gaseous NiS, name: nickel monosulfide | binary-encounter-Bethe (BEB) theory on Hartree-Fock orbitals with an ωB97M-V threshold (remark: not checked against measurements; Hartree-Fock's electronic state may differ from DFT's) | total ionization cross section at an incident electron energy of 70 eV: 6.54 Å² | total ionization cross section at an incident electron energy of 100 eV: 6.25 Å² | total ionization cross section at an incident electron energy of 200 eV: 5.02 Å² | total ionization cross section at an incident electron energy of 500 eV: 3.11 Å² | total ionization cross section at an incident electron energy of 1000 eV: 1.96 Å²
Ti(CH3NCH2)(N(CH3)2)3 adsorbed on Si-terminated C49-TiSi2(021) (axes a < c < b) | rev-vdW-DF2 | net Bader charge of the adsorbate: -1.25 e | ΔΦ_ads at an area of 1.9 nm² per adsorbate: -1.24 eV | highest unscaled harmonic adsorbate frequency ω_max: 3032 1/cm
gaseous ZnEt(NEtMe)⁺, doublet, cation of: ethyl(ethylmethylamido)zinc | ωB97X-D3(BJ) | Zn–C distance (center to ligand): 1.928 Å | Zn–N separation: 1.961 Å | C–Zn–N angle: 179 degrees
tetragonal Pt₈In₂As (space group P4/mmm), r2SCAN-optimized geometry | LAK + Boltzmann transport with a constant relaxation time (remark: the same calculation in r2SCAN missed its lab check on Hall coefficients for a constant mean free path) | normal Hall coefficient at 295 K (low field along a, negative for n-type conduction): 5.14 ×10⁻¹⁰ m³/C | low-field ordinary Hall coefficient RH at 295 K for B ∥ c: 8.87 ×10⁻¹⁰ m³/C | ordinary ⟨RH⟩ (295 K, B → 0, orientation average): 6.38 ×10⁻¹⁰ m³/C
an SnS-type monolayer of SnS, relaxed from a polar start | DFT (LDA) (remark: not checked against measurements) | lattice parameter (armchair): 4.028 Å | lattice parameter (zigzag): 4.001 Å | vertical distance between the topmost and bottommost atoms: 2.88 Å | in-plane polar displacement of the cations along the armchair (AC) direction: 0.115 Å | in-plane polarization P_2D: 113 pC/m | effective charge per metal atom averaged over the polar displacement: 5.0 e
wurtzite GaN (space group P6₃mc), Sn(Ga)-Fᵢ pair, charge 0, atom: N with 3 Ga at 1.96 to 1.97 Å and 1 Sn at 2.06 Å, 2.1 Å from the defect | r2SCAN ΔSCF (remark: such values missed their lab check) | ΔBE(N 1s) vs. defect-free bulk: 0.30 eV | N 1s initial-state CLS vs. defect-free bulk: 0.41 eV | screening contribution to the N 1s binding-energy shift with respect to the pristine crystal: -0.11 eV
Si-I, Ni(Si), with 1 × 10²⁰ cm⁻³ of charge-neutral defects | r2SCAN + T-matrix and Boltzmann transport (remark: this method missed its lab check; the change in the bonds probably reaches beyond the atoms calculated; rough, as its electronic state depends on the k-points; rough, as an atom is too loosely held to be harmonic) | mean inverse phonon lifetime at 1 THz from defect-induced force-constant changes alone: 130 ns⁻¹ | mean inverse phonon lifetime at 1.5 THz from defect-induced force-constant changes alone: 230 ns⁻¹ | mean inverse phonon lifetime at 2 THz from defect-induced force-constant changes alone: 69 ns⁻¹ | mean inverse phonon lifetime at 3 THz from defect-induced force-constant changes alone: 140 ns⁻¹ | mean inverse phonon lifetime at 4 THz from defect-induced force-constant changes alone: 110 ns⁻¹ | mean inverse phonon lifetime at 6 THz from defect-induced force-constant changes alone: 110 ns⁻¹
surface reaction MoBr₂(ads) + H(ads) → MoBr(ads) + HBr(ads) on Mo/N-terminated β-Mo₂N(001) | harmonic transition-state theory on r2SCAN+rVV10//rev-vdW-DF2 (remark: the same calculation in rev-vdW-DF2 missed its lab check on barriers; the program warned about an electronic state; only an estimate, as no saddle converged) | log10 k_fwd (s⁻¹ per site, unit coverages) at 200 °C: -14.8 | log10 k_fwd (s⁻¹ per site, unit coverages) at 300 °C: -10.0 | log10 k_fwd (s⁻¹ per site, unit coverages) at 400 °C: -6.6 | log10 of the reverse rate coefficient in s⁻¹ per surface site at 300 °C, for unit coverages of the reacting species: 11.2
Hf₀.₅Zr₀.₅O₂ in the tetragonal P42/nmc phase with 6.25% titanium substitution on the cation sublattice, unstressed, disorder represented by a single Hf₁₅Zr₁₅Ti₂O₆₄ quasirandom cell | DFT-PBEsol (remark: not checked against measurements) | calculated Eg (counting any defect levels): 3.42 eV
O-loss channel forming SiI⁻ in DEA to gaseous SiOI | ωB97M-V//ωB97X-D3(BJ) (remark: not checked against measurements) | thermochemical threshold Eth(0 K): 4.20 eV
O/Al(111) with 4.8 O atoms nm⁻² adsorbed on the originally clean surface, removal of one surface atom as Al(g), cell area 0.83 nm² | rev-vdW-DF2//r2SCAN+rVV10 (remark: not checked against measurements; an upper bound) | lowest removal energy found among the sites, with any ligands supplied by the surface: 4.21 eV
gas-phase reaction SnH3F → SnH2 + HF | transition-state theory on r2SCAN-D4//PBE0-D3(BJ) (remark: not checked against measurements) | log10 of the high-pressure-limit unimolecular rate constant k∞ in s⁻¹ at 200 °C: -7.9 | log10 of the high-pressure-limit unimolecular rate constant k∞ in s⁻¹ at 300 °C: -4.1 | log10 of the high-pressure-limit unimolecular rate constant k∞ in s⁻¹ at 400 °C: -1.4
lead atom replacing selenium in a free-standing 2H-WSe₂ monolayer | rev-vdW-DF2 (remark: not checked against measurements) | formation energy when neutral (from fcc Pb and solid Se): 2.90 eV
bare W(110) as against amorphous SiO₂ with 4.1 × 10¹⁴ OH/cm², initial uptake of HfCl4 after the inhibitor benzotriazole (100 Pa; a layer with a one-molecule gap in each cell wherever it stays), precursor supplied at 10 Pa | transition-state theory on optB88-vdW//r2SCAN+rVV10 (no better than guessing on published processes) (remark: r2SCAN+rVV10 missed its lab check on sticking probabilities; first steps on ideal surfaces, not a film's selectivity; one patch of a glass that a learned potential made; the limits are for a further step that takes 1 s or no time; the slab has a lower form; this approach missed its lab check on selectivity; uptake on SiO2 may be too low; uptake on W(110) may be too high) | lower limit of log10 r_uptake(W(110)) − log10 r_uptake(SiO₂) at 250 °C: 0.0 | upper end of the range of log10(rate on W(110) / rate on SiO₂) for uptake at 250 °C: 2.2
homogeneous gas-phase silylation step NiCl₂ + SiH₄ → Ni(SiH₃)Cl + HCl | r2SCAN-D4//ωB97X-D3(BJ) (remark: not checked against measurements) | ΔHr(T = 298 K): 126.3 kJ/mol
Cu (space group Fm-3m), free-standing 1.07 nm thick (100) film, 6 atomic layers, with 7.8 F atoms/nm² adsorbed in an ordered layer on the top face | RPBE on rescaled r2SCAN geometries | DOS(EF) normalised by the number of atoms in the conductor: 0.255 states/(eV atom)
a-InGaZnO₄ (cooling rate 270 K/ps), Zn atom (bonded to 5 O at 1.94 to 2.46 Å), defect-free, melt-quenched sample 2 | HSE06 on r2SCAN geometries (remark: such values missed their lab check; a learned potential made the glass) | ⁶⁷Zn NMR quadrupolar coupling parameter C_Q: -22.8 MHz
Y-doped m-HfO₂ (P21/c), 6.25 cat% Y, with 1.56% compensating O vacancies, lattice-matched to the polar phase's (001) plane under -1% biaxial strain, own minimum-energy orientation, cation disorder from a single Hf₃₀Y₂O₆₃ SQS | r2SCAN+rVV10 | mean Born dynamical charge of Y: 3.93 e | mean Born dynamical charge of Hf: 5.11 e | mean Born dynamical charge of O: -2.56 e
clean (111) facet of Pt, reaction [C5H14NSi]* + Hf(NMe2)4 → NMe2* + [C5H14NSi]Hf(NMe2)3* (Hf(NMe2)4 = tetrakis(dimethylamido)hafnium) at a full inhibitor layer of (dimethylamino)trimethylsilane (bound by SiMe3(NMe2) → SiC5H14N* + ½ H2; 1.8 per nm²), 10 Pa gas pressure, 1.67 nm² cell | transition-state theory on r2SCAN+rVV10 (remark: not checked against measurements; with estimated vibrations) | log10(A / s⁻¹) for the reaction from the adsorbed state at 250 °C: 9.2 | common logarithm of the forward reaction rate coefficient (per second, from the adsorbed state) at 250 °C: -6.4
one K atom on free-standing graphene with a six-atom hole (one ring) whose 6 rim atoms each carry one F, at the transition state for passing through | r2SCAN+rVV10 | deformation energy, E_def, of the 2D sheet: 1.98 eV
Ta(Hf) substitutional point defect at the 180° domain wall with (010) wall plane in FE orthorhombic Pca2_1 Hf₀.₅Zr₀.₅O₂, opposite sign of tetragonal distortion in the two domains, no polar-layer offset, local Pbca structure, cations layered along [001], defect of charge +1 at fractional coordinates (0, 0, 0) of the paraelectric parent, wall area 53 Å² per defect, oxygen crosses the cation plane as the wall moves | PBEsol on r2SCAN+rVV10 geometries (remark: not checked against measurements) | DW migration barrier, defect-free, same wall area: 0.729 eV
gaseous In(CF3)2, name: bis(trifluoromethyl)indium | PBE0-D3(BJ)//ωB97X-D3(BJ) (remark: not checked against measurements) | vertical ionization potential: 8.65 eV | ionization energy (adiabatic): 7.53 eV | vertical electron affinity: 2.17 eV | AEA: 2.76 eV | vertical electron detachment energy of the anion: 3.27 eV
the aqueous conversion of [Zr(H2PO2)(OH)3(H2O)2] (distorted octahedral, singlet, ligand bound by 1 O) to [Zr(H2PO2)(OH)3(H2O)] (trigonal bipyramidal, singlet, ligand bound by 1 O), balanced by liquid water; ligand, in any protonation state: hypophosphite | LC-ωPBE-D3(BJ)/SMD//B3LYP-D4 with no outer waters (remark: not checked against measurements) | Gibbs energy change under standard-state conditions at 25 °C: 21.9 kJ/mol
amorphous In-Ga-Zn-O (In:Ga:Zn = 3:1:2), In atom (neighbours O at 2.12, 2.12, 2.12, 2.22, 2.22 and 2.33 Å; nearest metal Ga at 3.03 Å; 4.39 Å from the defect) at an O vacancy (charge +1; the missing O was bonded to 2 In, 1 Ga and 1 Zn; nearest metals Ga at 1.8 Å, In at 2.2 Å, In at 2.6 Å, Zn at 2.7 Å and Ga at 3.7 Å) | LAK on r2SCAN geometries (remark: a learned potential made the glass; it may ionize in a larger cell; this form is never the stable one in HSE06) | Ns↑ − Ns↓ in the atom's PAW sphere: 0.004 electrons | on-site p spin magnetisation within the PAW radius: 0.001 electrons | d-projected spin population within the atomic PAW sphere: 0.000 electrons